{"formula": "BaAgBiSe3", "sg": "P2_1/m", "case": "conduction electrons", "xc": "HSE06+SOC", "Seebeck coefficient at 900 K (doping 1e+18 per cm³) [μV/K]": -525, "Seebeck coefficient at 900 K (doping 1e+19 per cm³) [μV/K]": -359, "Seebeck coefficient at 900 K (doping 1e+20 per cm³) [μV/K]": -167, "Seebeck coefficient at 900 K (doping 1e+21 per cm³) [μV/K]": -28}
{"formula": "Ag2MgGaF7", "sg": "Imma", "case": "conduction electrons", "xc": "HSE06+SOC", "Seebeck coefficient at 900 K (doping 1e+18 per cm³) [μV/K]": -558, "Seebeck coefficient at 900 K (doping 1e+19 per cm³) [μV/K]": -361, "Seebeck coefficient at 900 K (doping 1e+20 per cm³) [μV/K]": -176}
{"formula": "cesium diuranate (Cs2U2O7)", "sg": "C2/m", "case": "holes in the valence band", "xc": "HSE06+SOC", "Seebeck coefficient at 900 K (doping 1e+18 per cm³) [μV/K]": 718, "Seebeck coefficient at 900 K (doping 1e+19 per cm³) [μV/K]": 520, "Seebeck coefficient at 900 K (doping 1e+20 per cm³) [μV/K]": 322, "Seebeck coefficient at 900 K (doping 1e+21 per cm³) [μV/K]": 130}
{"formula": "CsHoS2", "sg": "R-3m", "case": "holes", "xc": "r2SCAN+SOC", "Seebeck coefficient at 900 K (doping 1e+18 per cm³) [μV/K]": 746, "Seebeck coefficient at 900 K (doping 1e+19 per cm³) [μV/K]": 548, "Seebeck coefficient at 900 K (doping 1e+20 per cm³) [μV/K]": 354, "Seebeck coefficient at 900 K (doping 1e+21 per cm³) [μV/K]": 187}
{"formula": "lithium hexathiohypodiphosphate (Li4P2S6)", "sg": "P-3m1", "case": "conduction electrons", "xc": "HSE06+SOC", "Seebeck coefficient at 900 K (doping 1e+18 per cm³) [μV/K]": -707, "Seebeck coefficient at 900 K (doping 1e+19 per cm³) [μV/K]": -509, "Seebeck coefficient at 900 K (doping 1e+20 per cm³) [μV/K]": -313, "Seebeck coefficient at 900 K (doping 1e+21 per cm³) [μV/K]": -133}
{"formula": "LiCaN", "sg": "Pnma", "case": "conduction electrons", "xc": "HSE06+SOC", "Seebeck coefficient at 900 K (doping 1e+18 per cm³) [μV/K]": -488, "Seebeck coefficient at 900 K (doping 1e+19 per cm³) [μV/K]": -293, "Seebeck coefficient at 900 K (doping 1e+20 per cm³) [μV/K]": -123}
{"formula": "BaSrGeO4", "sg": "P2_12_12_1", "case": "holes in the valence band", "xc": "r2SCAN+SOC", "remark": "The holes are so heavy that they may hop rather than move in bands, which the calculation assumes", "Seebeck coefficient at 900 K (doping 1e+18 per cm³) [μV/K]": 859, "Seebeck coefficient at 900 K (doping 1e+19 per cm³) [μV/K]": 660, "Seebeck coefficient at 900 K (doping 1e+20 per cm³) [μV/K]": 462, "Seebeck coefficient at 900 K (doping 1e+21 per cm³) [μV/K]": 266}
{"formula": "copper vanadium selenide (Cu3VSe4)", "sg": "P-43m", "case": "holes in the valence band", "xc": "HSE06+SOC", "Seebeck coefficient at 900 K (doping 1e+18 per cm³) [μV/K]": 707, "Seebeck coefficient at 900 K (doping 1e+19 per cm³) [μV/K]": 509, "Seebeck coefficient at 900 K (doping 1e+20 per cm³) [μV/K]": 315, "Seebeck coefficient at 900 K (doping 1e+21 per cm³) [μV/K]": 138}